First-principles data

## tetragonal Hf2Zn (I4/mmm), point defect Ta_{Hf}, 1 of 18 replaced
DFT-PBEsol results
density of states N(E) averaged over approximately EF ± 0.4 eV: 0.754 states/eV per atom

## La2Y3GaSe4 (Cm)
PET-OMAD-S (machine-learned potential) results
formation energy from the elements: -1.64 eV/atom

## monoclinic ordered Ga0.875Al0.125P0.375As0.625 (Cm), point defect N_{P} (site 3 of 3), 1 of 6 replaced
HISS+SOC results
calculated largest energy gap near the Fermi level: 1.330 eV
calculated energy gap between occupied and unoccupied states: 1.330 eV

## tetragonal MoTa3W4 (P4/mmm), (110) face, thickness t = 4.5 Å
r2SCAN+SOC results
workfunction: 4.69 eV

## tetragonal ordered BeSn0.5Si0.5As2 (I-4), point defect Cu_{Be} (site 2 of 2), 1 of 10 replaced
DFT-HSE06 results
calculated largest energy gap near the Fermi level: 1.228 eV
calculated energy gap between occupied and unoccupied states: 0.000 eV

## tetragonal Ti4Zn (I4/mmm), point defect V_{Ti}^{0} (next to 8 Ti and 4 Zn), supercell of 25 atoms
r2SCAN+D3(BJ) results
density of states N(E) averaged over approximately EF ± 0.4 eV: 1.082 states/eV per atom

## tetragonal Al5Ni3Pt2 (P4/mmm), (101) face, thickness t = 8.7 Å
BEEF-vdW results
density of states N(E) averaged over approximately EF ± 0.2 eV: 0.448 states/eV per atom

## monoclinic Ge8SiSn5 (Cm), point defect In_{Sn} (site 2 of 5), 1 of 15 replaced
DFT-r2SCAN results
calculated energy gap between occupied and unoccupied states: 0.000 eV

## Hf4ZnAlN2 (P-6m2), (11-20) surface, 8.0 Å film
r2SCAN+SOC results
remark: doubtful: it includes the strain energy of another functional's geometry
surface energy γ: 2.09 J m⁻²

## rhombohedral indium oxide, (11-20) face, thickness t = 8.3 Å
DFT-PBEsol results
ionization potential: 6.65 eV
experiment: In2O3 (Ia-3): ionisation energy 8.15 eV

## tetragonal Au2BiMg (P4/mmm), (110) face, thickness t = 9.7 Å
DFT-HSE06 results
remark: doubtful: it includes the strain energy of another functional's geometry
surface energy γ: 0.57 J m⁻²

## tolovkite (IrSSb) (P213), (001) face, thickness t = 6.0 Å
r2SCAN+rVV10 results
ionization potential: 5.10 eV